Simulation summary

- Sc5Mg2Cu2In (P4/mbm, no. 127): DFT (r2SCAN) width of hyperbolic range 0.00 eV, mean interband ε2 from 800 to 2500 nm 29